First-principles data

| compound | space group | system | theory | remark | net magnetic moment μ [μB/atom] | expt. |
|---|---|---|---|---|---|---|
| Rh$_3$Co$_4$Ni | Pm | shear strain of +4.5% between the [100] and [010] directions | GGA-PBEsol | - | 1.06 | - |
| TiV3O8 | Pm | +3.6% shear strain between [100] and [010] | r²SCAN | - | 0.25 | - |
| Mg3ZnV2O8 | R-3m | +2.4% uniaxial strain along [0001] | PBE0 | - | 0.14 | - |
| ErAuAg4 | F-43m | - | PBEsol+SOC | not the ground state | 0.38 | - |
| EuIr2Sb2 | I4/mmm | - | LDA | - | 1.41 | - |
| Ni | Fm-3m | -0.75% uniaxial strain along [111] | r²SCAN+SOC | - | 0.72 | unstrained Ni (fcc, Fm-3m): saturation moment per atom 0.6 μB |
| GdCo2Ge2 | I4/mmm | +4.5% shear strain between [001] and [100] | GGA-PBEsol | - | 0.00 | - |
| chromium(II) sulfide | P6$_3$/mmc | - | MVS | not the ground state | 1.64 | - |
| MnFe$_3$ | P2/m | - | LDA | - | 1.70 | - |
| ScMn$_2$ | Fd-3m | - | HSE06 | doubtful: the cell isn't fully relaxed | 2.01 | - |
| Y$_3$CoAlS$_7$ | P6$_3$ | - | HSE06 | doubtful: the run may have ended in a false, metastable or unconverged electronic or spin state | 0.08 | - |
| Sc2MoS | R-3m | - | r²SCAN | - | 0.38 | - |
| CoAgPtNiAl4 | Pmmm | - | HSE12s | doubtful: it relaxed to a cell whose proportions differ from the given one's by over 8% | 0.24 | - |
| Eu2MgH6 | P-3m1 | - | GGA-PBEsol | - | 1.56 | - |
| NbVBr$_6$ | Fm-3m | at p = 2 GPa | GGA-PBEsol | - | 0.23 | - |
| MnCu$_2$Zn | P4/mmm | - | HSE06 | - | 0.00 | - |
| cobalt metagermanate | R32 | - | GGA-PBEsol | - | 0.60 | - |
| FeCu$_3$C$_6$N$_6$ | P-31m | - | vdW-DF2 | - | 0.06 | - |
| Mn$_2$Fe$_2$PdNi$_3$ | C2/m | - | HSE06 | - | 0.02 | - |
| tetragonal rutile vanadium dioxide | - | -2.25% [110] uniaxial strain | HSE06 | - | 0.33 | - |
| Hf$_2$VS$_2$Se$_4$ | P-3m1 | - | r²SCAN+D3(BJ) | - | 0.12 | - |
| AlCo$_2$ | Fd-3m | - | LAK | - | 1.19 | - |
| EuCo$_4$Sb$_3$ | P4/mmm | - | MS-PBEl | - | 1.45 | - |
| trinickel silicide | Fm-3m | in the Fe$_3$Si lattice | GGA-PBEsol | - | 0.00 | - |
| Ba$_2$FePbO$_6$ | Fm-3m | - | LDA+SOC | not the ground state | 0.34 | - |
| MnCd$_7$SeTe$_7$ | Pmm2 | - | BLYP | - | 0.31 | - |
| MnFeSe$_2$F$_2$ | Pm | - | r²SCAN-L | - | 1.22 | - |
| DyIrAl$_2$ | Cmcm | in the DyNiAl$_2$ lattice | r²SCAN | - | 1.33 | - |
| V2Ni3Pd3 | Fmmm | on the lattice of V2Pd3Au3 | optB88-vdW | - | 0.32 | - |
| Co3Ni3Cu2 | Pmn21 | +1.5% shear strain between [010] and [100] | GGA-PBEsol | - | 0.82 | - |
| CsK$_2$RhO$_2$ | I4/mmm | - | PBEsol+SOC | - | 0.33 | - |
| PdCoAuIn | Pmmm | - | GGA-PBEsol | - | 0.27 | - |